Simulation summary

alpha-aluminium oxide, Al-site Hg, charge +1, spin 1, about C3 symmetry, nucleus: Al with 6 O at 1.83 to 2.03 Å, 2.82 Å from the atom with the most spin by DFT-HSE06 → quadrupole coupling constant C_Q(²⁷Al) 5.54 MHz, quadrupolar asymmetry parameter η_Q 0.00, net unpaired spin inside the atomic Voronoi polyhedron -0.006 electrons, atomic s spin population ρ_s (PAW sphere) -0.001 electrons, p-orbital spin population in the atom's PAW sphere -0.003 electrons, N_d↑ − N_d↓ in the atom's PAW sphere -0.001 electrons